## orthorhombic C₁₀H₆N₄O₄ (space group Fmmm), 1.5 GPa
PET-MAD-S 1.6+D3(BJ) (machine-learned potential) results
remark: without LO-TO splitting
highest Γ-point phonon frequency: 3198 cm⁻¹

## tetragonal Ga₂PAs (space group P-4m2), lattice parameters set to In₂PAs values
DFT (r2SCAN) results
remark: without LO-TO splitting
highest Γ-point phonon frequency: 259 cm⁻¹